Computed values

r2SCAN run on AuAl7W12O48 (space group P1) (remark: the magnetic order is undecided) finished: total magnetic moment per atom = 0.0 μB/atom
HSE06 run on CdAl4As4Se (space group #160) finished: calculated electronic band gap = 2.2 eV
derived from HSE06, and from the study of doping limits (r²SCAN+rVV10, against HSE06's band edges) run on GeAs4Se8 (space group #216) finished: Fermi energy range ΔEF between the two doping limits = 0.77 eV
r2SCAN run on Al17O21N3 (space group #1), (1-11) slab finished: surface energy σ = 2.0 J m⁻²
r²SCANh run on Zn12Mo11TeO48 (space group #5) finished: total magnetic moment per atom = 0.0 μB/atom
the study of a defect (r²SCAN, against HSE06's band edges) run on Y3BiO6 (space group #148), interstitial Mg finished: ΔEf of the defect at midgap under optimal growth conditions for its formation = 3.76 eV, midgap interstitial formation energy E_form relative to the elemental phase = 0.02 eV
HSE06 run on Cd2SiAs4 (space group #62) finished: calculated Eg (direct) = 1.15 eV
HSE06 run on Mg2HgTe3 (space group Cc) finished: calculated electronic band gap = 2.1 eV
r2SCAN run on BaMg2S3 (space group Immm), neutral S vacancy finished: total magnetic moment change ΔM upon vacancy formation = 0.00 μ_B
PBEsol run on ScCrC2 (space group Pnma) finished: density = 4.99 g/cm3, formation energy with respect to competing phases = 99 meV per atom, Fermi-level density of states = 0.56 per eV per atom
r2SCAN run on Pt2GeBi3 (space group P21) finished: bulk modulus B0 = 98 GPa
r2SCAN run on La2Rh2Au (space group Cmmm) finished: shear elastic modulus = 17 GPa, modulus of elasticity = 47 GPa
r2SCAN run on Mn2FeGaN (space group #12), (201) slab finished: vacuum work function = 4.8 eV
r2SCAN run on Mn8Si2B3 (space group Pmmn) (remark: the magnetic order is undecided) finished: largest atomic magnetic moment = 3.16 μ_B, magnetization = 0.00 T, abs(P(EF)) = 0.00 %, min(E_non-FM) − EFM = -3 meV per magnetic atom
r²SCAN+rVV10 run on defect chalcopyrite CdAl2Te4 finished: V/N = 32 Å3/atom
r2SCAN run on trinickel tellurate (Ni3TeO6) (space group #146) finished: density = 6.42 g/cm3, formation energy with respect to competing phases = -35 meV per atom, cohesion energy = 4.50 eV atom⁻¹